Calculated properties

When a (100) film of Au3InGaSb (about 8 Å thick (on the ordered crystal's own axes)) is calculated with PBEsol, the a-axis length is 3.863 Å, the unit cell dimension b is 8.148 Å, the mean nearest-neighbour (NN) spacing is 2.679 Å and the geometric thickness (center to center of the outermost atoms) is 7.088 Å.
We ran HSE06 on Al4Ni3Rh(110) (space group P4/mmm) (d_slab = 10.2 Å) and found that its theoretical band gap is 0.00 eV.
When Mg substituting for Sn in NiAs-type SnCu (space group P63/mmc) (1 in 16) is calculated with PBEsol, the electronic DOS in a window of about ±0.4 eV centered on the Fermi energy is 0.327 states/eV per atom.
We ran rev-vdW-DF2 on Br substituting for As in zinc-blende AlAs (space group F-43m) (1 in 27) and found that its theoretical largest spacing between adjacent energy levels near the Fermi level is 1.425 eV and its theoretical E_gap (HOMO-LUMO) is 0.000 eV. Experiment gives undoped AlAs (zinc blende, F-43m) a band gap of 2.2 eV (300 K).
When Co at the Al position (CoAl) in delafossite silver aluminium oxide (space group R-3m) (sublattice concentration 1/16) is calculated with PBEsol, the energy of substitution is 4.82 eV.
When a thin (100)-oriented layer of IrO3Sr2 (≈7-Å-thick layer with the outermost Ir substituted by Rh, indices in the ordered crystal's lattice basis) is calculated with PBEsol, the WF is 2.56 eV.
When BiSbSnZn(11-20) (space group R3m) (d_slab = 9.1 Å) is calculated with HSE06, the theoretical band gap is 0.25 eV.
When CoIr2Ru3(10-10) (space group P-3m1) (d_slab = 9.2 Å) is calculated with LDA (remark: doubtful: it includes the strain energy of another functional's geometry), the E_surf is 3.64 J/m².